We ran PBEsol on HSE06 geometries on Si on Ga's site next to Ti on Ga's site in beta-Ga2O3 (C2/m) (charge +1, spin 1/2, on the Ga site with 4 O at a mean 1.84 Å and the Ga site with 6 O at a mean 2.00 Å, about Cs symmetry, nucleus: Ga with 6 O at 1.93 to 2.08 Å, 3.07 Å from the atom with the most spin, mean of 2 alike) (remark: the isotropic part lacks core polarization) and found that its isotropic hf interaction constant a of ⁶⁹Ga is 303 MHz and its dipolar hyperfine coupling T(⁶⁹Ga) (A∥ = A_iso + 2T) is 1.12 MHz.
We ran HSE06 on the complex formed by a Fe atom occupying a Ga lattice site and a Sn atom occupying a Ga lattice site in wurtzite gallium nitride (P6_3mc, hexagonal) (charge 0, spin 2, about Cs symmetry, nucleus: Ga with 4 N at 1.92 to 1.96 Å, 3.08 Å from the atom with the most spin, mean of 2 alike) (remark: the isotropic part lacks core polarization) and found that its isotropic hf interaction constant a of ⁶⁹Ga is 7.23 MHz and its dipolar hyperfine coupling T(⁶⁹Ga) (A∥ = A_iso + 2T) is 0.69 MHz.
When the complex formed by a Cd atom occupying a Ga lattice site and a Zn atom occupying a Ga lattice site in zinc-blende gallium phosphide (charge -1, spin 1/2, about Cs symmetry, nucleus: Ga with 4 P at 2.31 to 2.37 Å, 2.31 Å from the atom with the most spin, mean of 2 alike) is calculated with DD-PBE0 on HSE06 geometries (remark: the isotropic part lacks core polarization), the isotropic hf interaction constant a of ⁶⁹Ga is -35.4 MHz and the dipolar hyperfine coupling T(⁶⁹Ga) (A∥ = A_iso + 2T) is -0.91 MHz.
We ran PBEsol on HSE06 geometries on the complex formed by an O atom occupying an As lattice site and a Te atom occupying an As lattice site in ZB gallium arsenide (charge +1, spin 1/2, about C1 symmetry, nucleus: Ga with 4 As at 2.45 Å, 4.05 Å from the atom with the most spin, the lower in isotropic coupling's size of 2 such) (remark: this charge is never the stable one; the isotropic part lacks core polarization) and found that its isotropic hf interaction constant a of ⁶⁹Ga is 112 MHz and its dipolar hyperfine coupling T(⁶⁹Ga) (A∥ = A_iso + 2T) is 4.37 MHz.